First-principles data

formula; symmetry; system; functional; remark; result
hafnon (HfSiO4); -; complex of a B atom occupying a Si lattice site and a B atom occupying a Si lattice site, q = -1, S = 1/2, approximately C1 symmetry; r2SCAN on HSE06 geometries; this charge is never the stable one; "combined contribution of all boron atoms to the net spin magnetisation -0.02 electrons; combined contribution of all hafnium atoms to the net spin magnetisation -0.02 electrons; combined contribution of all oxygen atoms to the net spin magnetisation 1.04 electrons; combined contribution of all silicon atoms to the net spin magnetisation 0.00 electrons"
h-BN; P63/mmc, no. 194; complex of a C atom occupying a B lattice site and a C atom occupying a N lattice site, experimental lattice parameters, charge state -1, S = 1/2, approximately C_2v symmetry; DD-PBE0 on HSE06 geometries; -; "combined contribution of all boron atoms to the net spin magnetisation 0.49 electrons; combined contribution of all carbon atoms to the net spin magnetisation 0.44 electrons; combined contribution of all nitrogen atoms to the net spin magnetisation 0.07 electrons"
diamond (C); -; complex of a substitutional B atom and the C self-interstitial, q = 0, S = 1/2, approximate Cs symmetry; PBEsol on HSE06 geometries; -; "combined contribution of all boron atoms to the net spin magnetisation 0.01 electrons; combined contribution of all carbon atoms to the net spin magnetisation 0.99 electrons"
sinoite (Si2N2O); -; complex of a B atom occupying a Si lattice site and a F atom occupying an O lattice site, q = -1, S = 1/2, approximately C1 symmetry; PBEsol on HSE06 geometries; this charge is never the stable one; "combined contribution of all boron atoms to the net spin magnetisation 0.03 electrons; combined contribution of all fluorine atoms to the net spin magnetisation 0.12 electrons; combined contribution of all nitrogen atoms to the net spin magnetisation 0.23 electrons; combined contribution of all oxygen atoms to the net spin magnetisation 0.05 electrons; combined contribution of all silicon atoms to the net spin magnetisation 0.57 electrons"